DFT results

Formula & Space group & System & Theory & Remark & Result \\
\hline
Sc₅ZrRh₆ (010) surface & Cmmm, orthorhombic & d_slab = 13.5 Å & r²SCAN+rVV10 & - & density of states within about 0.2 eV of the Fermi level 0.613 states/eV per atom \\
Au3Bi5Sb & P31m & (10-10) surface, 5.9 Å film & GGA-PBEsol & - & density of states within about 0.2 eV of the Fermi level 0.502 states/eV per atom \\
Sc₂GeTe (112̄0) surface & R3m, rhombohedral & d_slab = 7.9 Å & MS-B86bl & - & density of states within about 0.2 eV of the Fermi level 0.293 states/eV per atom \\
CoPdNi₂ (100) surface & I4̄m2, tetragonal & d_slab = 5.4 Å & r²SCAN & doubtful & density of states within about 0.2 eV of the Fermi level 1.032 states/eV per atom; spin polarisation near the Fermi level -72.55 % \\